Simulation summary

Task: estimate the LAK on r²SCAN geometries result for a Ga atom (bonded to 4 O; to 5 O without the defect; 3.42 Å from the defect) at an O vacancy holding one H (charge +1; as H on metal; the missing O was bonded to 1 In and 3 Ga; nearest metals Ga at 2.0 Å, In at 2.3 Å, Ga at 2.4 Å, Ga at 2.9 Å and In at 3.6 Å) in amorphous In-Ga-O with In:Ga = 1:5 (remark: such values missed their lab check; a learned potential made the glass).
Answer: C_Q(⁷¹Ga) -27.1 MHz

Q: What does r²SCAN with half a core hole give for an O atom (neighbours Zn at 1.89 Å (which has 4 O), In at 2.05 Å (5 O), In at 2.07 Å (6 O)) in amorphous In-Ga-Zn oxide (In:Ga:Zn = 2:2:1) (defect-free, quenched sample 2, 1 eV broadening, energy scale calibrated to ZnO's measured peak) (remark: such values missed their lab check; a learned potential made the glass)?
A: The X-ray absorption onset E_onset at the O K edge (0.25 Mb criterion) is 530.94 eV, the O K-edge XAS intensity-weighted average energy (IWAE, 528–548 eV) is 538.77 eV, the oxygen K-edge absorption peak energy (1st of 4 peaks) is 532.3 eV, the O K-edge photoabsorption peak location (no. 2 of 4) is 536.7 eV, the O K-edge XANES peak position (peak 3 of 4) is 538.3 eV and the position of the 4th of 4 absorption peaks at the O K edge is 542.1 eV.

Q: What does r²SCAN+rVV10 give for Hf(NMe2)4 adsorbed on fluorinated monoclinic ZrO2(-111), with 18.0 F per nm² (molecular adsorbate, areal density 0.75 nm⁻²) (remark: the surface is metastable, as it has a lower form; a bond of the surface opens)?
A: The closest bonding distance of adsorbate N to surface Zr is 2.22 angstrom, the closest bonding distance of adsorbate Hf to surface F is 2.22 angstrom, the largest adsorption-induced change in Hf-N bond length is 0.349 angstrom, the largest adsorption-induced change in C-N bond length is 0.034 angstrom and the largest adsorption-induced change in C-H bond length is -0.014 angstrom.

Q: What does HSE06 on r²SCAN geometries give for a Ga atom (neighbours O at 1.80, 1.85 and 1.89 Å; nearest metal Zn at 2.73 Å; 2.25 Å from the defect) with the most spin in its sphere at an O vacancy holding one H (charge 0; as H on metal; the missing O was bonded to 2 In, 1 Ga and 1 Zn; nearest metals Zn at 2.1 Å, In at 2.2 Å, In at 2.2 Å, Ga at 2.2 Å and Zn at 3.4 Å) in amorphous indium gallium zinc oxide with an atomic ratio of In:Ga:Zn = 2:1:3 (remark: a learned potential made the glass; this form is never the stable one in HSE06)?
A: The s-orbital spin population in the atom's PAW sphere is 0.055 electrons, the p spin population ρ_p inside the atom's PAW sphere is 0.092 electrons and the d-orbital spin population in the atom's PAW sphere is 0.011 electrons.

Task: estimate the DFT (PBEsol) result for cubic Ca3 Ge4 Ir4 in I-43m (r2SCAN-relaxed structure).
Answer: average carrier speed at the Fermi level 2.70 ×10⁵ m/s

Q: What does DFT (LDA) give for a 4-layer stack of BN in Ab Ba Ab Ba stacking (stacking sequence read from the bottom up, capital letters denote anions) (remark: not checked against measurements)?
A: The valence band maximum with respect to the top-surface vacuum level is -6.117 eV and the CBM vs. vacuum (top surface) is -2.008 eV.

Task: estimate the PW6B95-D3(BJ)//ωB97X-D3(BJ) result for the gas-phase adduct of Zn(C2H5)2 with N2H4 preceding protonolysis to Zn(NH2NH)(C2H5) and C2H6 (2S+1 = 1) (remark: not checked against measurements).
Answer: ΔH_298 with respect to the isolated reactants -38.6 kJ/mol

Task: estimate the DFT (r2SCAN) result for interstitial H in amorphous In-Ga oxide (In:Ga = 3:1) (180-atom sample no. 2, Fermi level at the conduction band minimum, against ½H2) (remark: a learned potential made the glass; not checked against measurements).
Answer: site-minimum formation energy, charge +1 -1.59 eV and minimum formation energy across sites in the -1 charge state, excluding non-hydride configurations at -1 1.14 eV